Crystal & System & Theory & Remark & Result \\
\hline
porous organosilicate glass (SiCOH) with a CH3:Si ratio of 2:3 (Si$_{27}$C$_{18}$O$_{45}$H$_{54}$ model) & reaction Si-O + CH3OH → Si-OCH3 + H-O of one molecule with one Si-O bond, at one 1.62 Å bond picked as typical, with the attacked Si bonded to 3 O and 1 C, and the leaving O to 2 Si at an angle of 150° to the bond & transition-state theory on r2SCAN+rVV10 & not checked against measurements; the glass is a bond-switching model; no tunnelling or back reaction & log10 of the pre-exponential factor in s⁻¹ at 900 °C, including the zero-point contribution 11.7 \\
polar o-phase (Pca21) Hf$_{0.5}$Zr$_{0.5}$O$_{2}$(001) with RuAl(110) top and bottom contacts shorted together & 8 cation planes thick, ordered alloy, CsCl-type RuAl strained to fit the film, abrupt single-domain model, polarization counted from cubic fluorite, with 1/2 F added for each outermost cation at its top interface, polarized away from the top interface, planes counted from the interface that the polarization points away from & r2SCAN+rVV10 & not checked against measurements & out-of-plane polar cation–anion displacement δ$_{z}$ in cation plane 2 0.28 Å; out-of-plane polar cation–anion displacement δ$_{z}$ in cation plane 3 0.30 Å; out-of-plane polar cation–anion displacement δ$_{z}$ in cation plane 4 0.30 Å; out-of-plane polar cation–anion displacement δ$_{z}$ in cation plane 5 0.30 Å; out-of-plane polar cation–anion displacement δ$_{z}$ in cation plane 6 0.30 Å; out-of-plane polar cation–anion displacement δ$_{z}$ in cation plane 7 0.31 Å \\
amorphous In-Ga oxide (In:Ga = 1:1) & O atom (bonded to 2 In and 1 Ga; 3.10 Å from the defect) at an O vacancy holding two H (charge +2; as one H on metal and a hydroxyl; the missing O was bonded to 3 In and 1 Ga; nearest metals In at 2.0 Å, In at 2.2 Å, Ga at 2.4 Å, In at 2.8 Å and In at 3.8 Å) & r²SCAN & such values missed their lab check; a learned potential made the glass & ¹⁷O NMR quadrupolar coupling parameter C_Q 4.67 MHz; quadrupolar asymmetry parameter η$_{Q}$ 0.59 \\
β-Si$_{3}$N$_{4}$(0001) with 6.0 NH$_{2}$/nm² and 6.0 NH/nm² & band of the symmetric C-H stretch of CH3 bonded to N (mixed with the C-H stretch of CH3 bonded to N; 2 modes per cell) at the reacting site after the step N-H* + Mo(NtBu)2(NMe2)2 → N-Mo(NtBu)2(NMe2)* + HNMe2, 1.5 nm² cell & GGA-PBEsol & the product may have lower forms & mean bond length ⟨r⟩ of the stretching bonds 1.112 Å \\